TlPdPu₂S₄ (No. 63) by r2SCAN => minimum Pd–S interatomic distance 2.41 Å, minimum Pu–S interatomic distance 2.75 Å, minimum Tl–S interatomic distance 3.18 Å
La₄CoTe (No. 15) by r2SCAN => minimum La–Co interatomic distance 2.54 Å, minimum La–Te interatomic distance 3.32 Å
Mg₂Pt₂Al (No. 71) by r2SCAN => minimum Pt–Al interatomic distance 2.47 Å, minimum Mg–Pt interatomic distance 2.78 Å
RbCr(SeO₄)₂ (No. 147) by r2SCAN => minimum Se–O interatomic distance 1.62 Å, minimum Cr–O interatomic distance 1.97 Å, minimum Rb–O interatomic distance 3.02 Å
C₂₈H₂₂Br₄O₄ (No. 2) by r2SCAN+rVV10 => minimum H–O interatomic distance 1.00 Å, minimum C–H interatomic distance 1.08 Å, minimum C–O interatomic distance 1.25 Å, nearest-neighbour C–C distance 1.36 Å, minimum C–Br interatomic distance 1.89 Å
La₆CuAu₅ (No. 71) by r2SCAN => minimum La–Au interatomic distance 3.19 Å, minimum La–Cu interatomic distance 3.23 Å
Y₆In₂BO (No. 225) by r2SCAN => minimum Y–O interatomic distance 2.45 Å, minimum Y–B interatomic distance 2.47 Å, minimum Y–In interatomic distance 3.47 Å
Ca₄Pt (No. 64) by r2SCAN+rVV10 => minimum Ca–Pt interatomic distance 2.79 Å
Ti₄CoSn (No. 124) by r2SCAN => minimum Ti–Co interatomic distance 2.52 Å, nearest-neighbour Sn–Sn distance 2.67 Å
LiLaOSe (P4/nmm) by r2SCAN => minimum La–O interatomic distance 2.38 Å, minimum Li–Se interatomic distance 2.56 Å
CaSnS2 (Pmn21) by r2SCAN => minimum Sn–S interatomic distance 2.74 Å, minimum Ca–S interatomic distance 2.78 Å
YCoZn (No. 38) by r2SCAN => minimum Co–Zn interatomic distance 2.53 Å, minimum Y–Co interatomic distance 2.82 Å
Na₂H₂S (No. 139) by r2SCAN => nearest-neighbour H–H distance 0.75 Å, minimum Na–H interatomic distance 2.68 Å, minimum H–S interatomic distance 2.84 Å
Y₃Co₇Cu₂ (No. 166) by r2SCAN => nearest-neighbour Co–Co distance 2.43 Å, minimum Co–Cu interatomic distance 2.49 Å, minimum Y–Cu interatomic distance 2.83 Å, minimum Y–Co interatomic distance 2.86 Å
C4H3NO3 (P21/c) by r2SCAN+rVV10 => minimum H–N interatomic distance 1.03 Å, minimum C–H interatomic distance 1.08 Å, minimum C–O interatomic distance 1.21 Å
Sr₂NiPt₄Sb₃ (No. 115) by r2SCAN => minimum Ni–Pt interatomic distance 2.60 Å, minimum Pt–Sb interatomic distance 2.60 Å, minimum Sr–Ni interatomic distance 3.43 Å
Ba₂US₆ (No. 137) by r2SCAN+rVV10 => nearest-neighbour S–S distance 2.08 Å, minimum U–S interatomic distance 2.75 Å, minimum Ba–S interatomic distance 3.24 Å
RuRh2Pd2 (P-3m1) by r2SCAN => minimum Ru–Rh interatomic distance 2.63 Å, nearest-neighbour Pd–Pd distance 2.70 Å
Ga2OsO6 (P42/mnm) by r2SCAN => minimum Os–O interatomic distance 1.85 Å, minimum Ga–O interatomic distance 1.93 Å
Na₃Y₂PaSe₆ (No. 12) by r2SCAN+rVV10 => minimum Y–Se interatomic distance 2.88 Å, minimum Pa–Se interatomic distance 2.90 Å, minimum Na–Se interatomic distance 2.98 Å
SmCoGe (Pnma) by r2SCAN => minimum Co–Ge interatomic distance 2.52 Å, minimum Sm–Co interatomic distance 2.88 Å
CaTcF₆ (No. 149) by r2SCAN => minimum Tc–F interatomic distance 1.94 Å, minimum Ca–F interatomic distance 2.26 Å
PdCu₈ (No. 139) by r2SCAN => nearest-neighbour Cu–Cu distance 2.50 Å, minimum Pd–Cu interatomic distance 2.59 Å
Ca₂Ir₃PdGe₄ (No. 115) by r2SCAN => minimum Ir–Ge interatomic distance 2.43 Å, minimum Pd–Ge interatomic distance 2.51 Å, minimum Ca–Ir interatomic distance 3.21 Å